Simulation summary

Task: estimate the r²SCAN on HSE06 geometries result for Al on Zr's site next to C on O's site in monoclinic ZrO2 [P21/c] (charge +2, spin 1/2, on the O site with 3 Zr at a mean 2.09 Å, about C1 symmetry, nucleus: Zr with 7 O at 2.03 to 2.36 Å, 3.41 Å from the atom with the most spin).
Answer: e²qQ/h (⁹¹Zr) -36.6 MHz and local spin population from Voronoi analysis 0.012 electrons

Q: What does HSE06 give for an aluminum-for-zirconium substitution next to a nitrogen-for-oxygen substitution in ordered Hf0.5Zr0.5O2 [Pc, No. 7] (polar orthorhombic phase, Hf and Zr in alternate (001) planes, charge +3, spin 1/2, on the O site with 1 Hf and 2 Zr at a mean 2.11 Å, about C1 symmetry, nucleus: Zr with 7 O at 2.09 to 2.30 Å, 3.01 Å from the atom with the most spin)?
A: The e²qQ/h (⁹¹Zr) is 22.0 MHz, the asymmetry parameter η is 0.57, the local spin population from Voronoi analysis is 0.002 electrons, the PAW-sphere s spin population of the atom is 0.001 electrons and the atomic d spin population ρ_d (PAW sphere) is 0.001 electrons.